{"formula": "trigonal magnesium lanthanum arsenide Mg₂LaAs₂", "sg": "P-3m1", "case": "+4.5% biaxial strain parallel to (0001)", "xc": "DFT-HSE06", "calculated band gap [eV]": 0.00}
{"formula": "monoclinic barium vanadium oxide BaV₂O₅", "sg": "C2/m", "xc": "PET-OMat-S (machine-learned potential)", "remark": "without LO-TO splitting", "top optical phonon [cm-1]": 883}